Calculated properties

1. RhCo3Al4 (P4/mmm): rSCAN electronic DOS in a window of about ±0.2 eV centered on the Fermi energy 0.439 states/eV per atom
2. Se2Y (No. 129): WC electronic DOS in a window of about ±0.2 eV centered on the Fermi energy 0.160 states/eV per atom
3. AlBaZn2 (No. 63): BEEF-vdW electronic DOS in a window of about ±0.2 eV centered on the Fermi energy 0.571 states/eV per atom
4. B2 MoW (No. 221), +1% biaxial strain in the (001) plane: GGA-PBEsol electronic DOS in a window of about ±0.2 eV centered on the Fermi energy 0.529 states/eV per atom, mean magnitude of the group velocity on the Fermi surface 6.277 10⁵ m/s, strain energy E_s 5.244 meV per atom, half-trace of the in-plane stress tensor (compression negative) 5.644 GPa
5. Ag2Cd2GaIn (No. 6): GGA-PBEsol electronic DOS in a window of about ±0.2 eV centered on the Fermi energy 0.300 states/eV per atom
6. ClPTa (No. 8), +2% biaxial strain in the (001) plane: MS0 electronic DOS in a window of about ±0.2 eV centered on the Fermi energy 0.251 states/eV per atom
7. AsCa2Pd3 (No. 166): r²SCAN electronic DOS in a window of about ±0.2 eV centered on the Fermi energy 0.420 states/eV per atom
8. Hg2SnGeSb3P (P1): GGA-PBEsol electronic DOS in a window of about ±0.2 eV centered on the Fermi energy 0.059 states/eV per atom
9. Al5Pt2Ta (No. 139), on the lattice of TaNi2Al5: LDA (VWN) electronic DOS in a window of about ±0.2 eV centered on the Fermi energy 0.388 states/eV per atom
10. Al4V2Y (No. 139), on the lattice of YTi2Al4: SOGGA electronic DOS in a window of about ±0.2 eV centered on the Fermi energy 0.634 states/eV per atom
11. TmMg3 (Pm-3m), on the lattice of TmIn3: PBEsol+U electronic DOS in a window of about ±0.2 eV centered on the Fermi energy 0.707 states/eV per atom, mean magnitude of the group velocity on the Fermi surface 5.919 10⁵ m/s, spin polarization near the Fermi level 0.53 %, largest atomic spin magnetic moment 1.026 μ_B
12. AgZnZr (No. 189), +3.6% shear strain between [0001] and [1-100]: GGA-PBEsol electronic DOS in a window of about ±0.2 eV centered on the Fermi energy 0.803 states/eV per atom, strain energy E_s 3.071 meV per atom, σ_shear 1.640 GPa
13. Cl6In2RbTi (No. 146), -0.75% biaxial strain in the (0001) plane: r²SCAN electronic DOS in a window of about ±0.2 eV centered on the Fermi energy 0.494 states/eV per atom, spin polarization near the Fermi level 100 %, largest atomic spin magnetic moment 0.821 μ_B
14. Co3Ge4Ni (No. 6), on the lattice of Ir3NiGe4: GGA-PBEsol electronic DOS in a window of about ±0.2 eV centered on the Fermi energy 0.639 states/eV per atom
15. Al5Rh2Ta (No. 139), at 6 GPa: HISS+SOC electronic DOS in a window of about ±0.2 eV centered on the Fermi energy 0.117 states/eV per atom
16. AlAu4U (No. 216): LDA (VWN) electronic DOS in a window of about ±0.2 eV centered on the Fermi energy 1.994 states/eV per atom, spin polarization near the Fermi level 88.64 %, largest atomic spin magnetic moment 2.342 μ_B
17. CoNi3Ge2 (P4mm), +2.4% biaxial strain in the (001) plane: LDA electronic DOS in a window of about ±0.2 eV centered on the Fermi energy 0.728 states/eV per atom
18. HgMnZn3Zr (No. 160): HSE12s electronic DOS in a window of about ±0.2 eV centered on the Fermi energy 0.653 states/eV per atom, spin polarization near the Fermi level -25.59 %, largest atomic spin magnetic moment 4.399 μ_B
19. Al2FeIr2MnNb2 (No. 115), +0.75% biaxial strain in the (001) plane: LDA electronic DOS in a window of about ±0.2 eV centered on the Fermi energy 0.314 states/eV per atom, spin polarization near the Fermi level 64.52 %, largest atomic spin magnetic moment 1.039 μ_B, strain energy E_s 1.670 meV per atom, half-trace of the in-plane stress tensor (compression negative) 2.459 GPa
20. AlSc5Zn4 (No. 123): HSE12s electronic DOS in a window of about ±0.2 eV centered on the Fermi energy 0.531 states/eV per atom
21. IrRhSr2Zn4 (No. 38), on the lattice of Ca2IrRhZn4: HSE electronic DOS in a window of about ±0.2 eV centered on the Fermi energy 0.421 states/eV per atom
22. Pt2In (P63/mmc), +2% biaxial strain in the (0001) plane, other dimensions held: LDA (VWN) electronic DOS in a window of about ±0.2 eV centered on the Fermi energy 0.369 states/eV per atom
23. Zr4ZnC2Bi (P-6m2), -1% biaxial strain in the (10-10) plane: GGA-PBEsol electronic DOS in a window of about ±0.2 eV centered on the Fermi energy 0.578 states/eV per atom, strain energy E_s 2.444 meV per atom, half-trace of the in-plane stress tensor (compression negative) -2.118 GPa
24. NpS2 (P4/nmm): GGA-PBEsol electronic DOS in a window of about ±0.2 eV centered on the Fermi energy 1.873 states/eV per atom, spin polarization near the Fermi level 83.88 %, largest atomic spin magnetic moment 3.498 μ_B
25. CGe2Si2 (No. 44): r2SCAN+rVV10 electronic DOS in a window of about ±0.2 eV centered on the Fermi energy 0.071 states/eV per atom
26. AuLuP2 (No. 129): HISS electronic DOS in a window of about ±0.2 eV centered on the Fermi energy 0.162 states/eV per atom
27. CdSSeZn (No. 10): r²SCAN electronic DOS in a window of about ±0.2 eV centered on the Fermi energy 0.192 states/eV per atom
28. HfSeTaTe3 (No. 6), +2% biaxial strain in the (001) plane: r²SCAN electronic DOS in a window of about ±0.2 eV centered on the Fermi energy 0.455 states/eV per atom
29. VCo (Pm-3m), +3% uniaxial strain along [111]: v2-sregTM electronic DOS in a window of about ±0.2 eV centered on the Fermi energy 0.672 states/eV per atom, mean magnitude of the group velocity on the Fermi surface 2.974 10⁵ m/s, spin polarization near the Fermi level 64.88 %, largest atomic spin magnetic moment 1.343 μ_B
30. AgPd2Zn (No. 225), started as Fm-3m: HSE electronic DOS in a window of about ±0.2 eV centered on the Fermi energy 0.136 states/eV per atom, arithmetic mean of the Voigt and Reuss shear moduli 30.99 GPa, VRH-averaged elastic modulus E 86.29 GPa, elastic stiffness c11 149.0 GPa, elastic stiffness c12 125.9 GPa, elastic stiffness c44 58.44 GPa
31. Bi2PSc4Se (No. 123): HSE electronic DOS in a window of about ±0.2 eV centered on the Fermi energy 0.241 states/eV per atom, arithmetic mean of the Voigt and Reuss shear moduli 48.41 GPa, VRH-averaged elastic modulus E 120.3 GPa, elastic stiffness c11 176.8 GPa, elastic stiffness c12 27.85 GPa, elastic stiffness c13 29.23 GPa
32. Cu4NiZn2 (No. 160): GGA-PBEsol electronic DOS in a window of about ±0.2 eV centered on the Fermi energy 0.437 states/eV per atom